Computed values

hexagonal ZrNb₂N₃ in #187, sulfur dopant on a nitrogen site (S_{N}) (site 1 of 3), 1 of 24 replaced; DFT (LDA); mean density of states in a window of roughly ±0.4 eV centred on EF 0.315 states/eV per atom